Simulation summary

When HfV3Ga2C2 (P3m1) is calculated with PET-OMAD-S (machine-learned potential) (remark: without LO-TO splitting), the highest zone-center phonon is 705 cm⁻¹.

We ran r2SCAN meta-GGA on hcp Mg (P63/mmc) (+3% biaxial strain in the (0001) plane) (remark: doubtful: the k-mesh, or the interpolation on it, may be too coarse; without LO-TO splitting) and found that its highest zone-center phonon is 260 cm⁻¹. When unstrained Mg (hcp, P63/mmc) is measured, the highest zone-centre phonon is 7.23 THz (290 K, Γ3+ mode, from force-constant fit to measured phonon data).

We ran HSE06+D3 on tetragonal CHN (I4mm) (at 1.5 GPa) (remark: without LO-TO splitting) and found that its highest zone-center phonon is 3201 cm⁻¹.

When BiTh (R-3m) (-2% uniaxial strain along [0001]) is calculated with DFT (PBEsol) (remark: without LO-TO splitting), the highest zone-center phonon is 143 cm⁻¹.

We ran SevenNet-l3i5 (machine-learned potential) on Ga2Al5Sb7 (R3m) (remark: without LO-TO splitting) and found that its highest zone-center phonon is 278 cm⁻¹.

We ran DFT-LDA on CrHfF6 (I4/mmm) (remark: without LO-TO splitting) and found that its highest zone-center phonon is 680 cm⁻¹.

We ran r2SCAN meta-GGA on hcp Ni (P63/mmc) (-3% biaxial strain in the (10-10) plane, other dimensions held) (remark: without LO-TO splitting) and found that its highest zone-center phonon is 332 cm⁻¹.

When Ni7Fe3 (C2/m) is calculated with MEAM (force field) (remark: without LO-TO splitting), the highest zone-center phonon is 297 cm⁻¹.

We ran DFT (PBEsol) on half-Heusler BiNiY (+1% biaxial strain in the (001) plane) (remark: without LO-TO splitting) and found that its highest zone-center phonon is 183 cm⁻¹.

When VNa2CsSe4 (I-42m) is calculated with PET-OMat-S+D3(BJ) (machine-learned potential) (remark: without LO-TO splitting), the highest zone-center phonon is 364 cm⁻¹.

We ran PET-OMat-S+D3(BJ) (machine-learned potential) on Al3GaInSb5 (Cm) (remark: without LO-TO splitting) and found that its highest zone-center phonon is 322 cm⁻¹.

We ran PET-MAD-S 1.6 (machine-learned potential) on LaGaSbBi (C2221) (remark: without LO-TO splitting) and found that its highest zone-center phonon is 201 cm⁻¹.

When C10H6S2 (P-1) (at 2 GPa) is calculated with rVV10 (remark: without LO-TO splitting), the highest zone-center phonon is 3187 cm⁻¹.

We ran PET-OMat-S (machine-learned potential) on K3SeO4F (P-43m) (remark: without LO-TO splitting) and found that its highest zone-center phonon is 811 cm⁻¹.

We ran r2SCAN meta-GGA on Ru2Cr2Ti2ZrHf (P-4m2) (remark: doubtful; without LO-TO splitting) and found that its highest zone-center phonon is 245 cm⁻¹.

When Ni2PtTiGe2 (P4mm) is calculated with DFT (PBEsol) (remark: without LO-TO splitting), the highest zone-center phonon is 294 cm⁻¹.